optB88-vdW run on Ta3Nb4N7 (Amm2) finished: density of states within about 0.4 eV of the Fermi level = 0.122 states/eV per atom
HSE06 run on AgGe2As3(010) surface (#9), thickness t = 18.3 Å finished: electron affinity = 4.67 eV
HSE03 run on Ga2Al3N5 (I4/mmm), (110) surface, 8.2 Å film finished: electron affinity = 2.31 eV
PBEsol run on TaNbC2 (R3m), S substituting for C (site 5 of 8), 12.5% S finished: density of states within about 0.4 eV of the Fermi level = 0.345 states/eV per atom
PBEsol run on KAuO2(100) surface (#63), thickness t = 10.8 Å finished: ionization energy = 3.86 eV
PBEsol run on TiV2Si6(001) surface (#21), thickness t = 12.8 Å finished: calculated band gap = 0.00 eV
MACE-MPA-0 (machine-learned potential) run on Pd3Au4Bi (#139), neutral vacant Au site (Va_{Au}), supercell size: 32 atoms, reference: pure elements finished: defect formation energy = 0.75 eV
LDA run on HfMoS2TeSe (#44) finished: density of states within about 0.4 eV of the Fermi level = 0.571 states/eV per atom